First-principles data

- MgO (Fm-3m), vacancy of Mg, charge +2, spin 2, about D4h symmetry, nucleus: Mg with 6 O at 2.07 to 2.14 Å, 2.14 Å from the atom with the most spin, mean of 8 alike: PBEsol on HSE06 geometries (remark: HSE06, which gave the structure, may spread the hole too far; not a gapped ground state in this method) C$_Q$(²⁵Mg) 0.81 MHz, integrated spin magnetization in the atom's Voronoi volume -0.005 electrons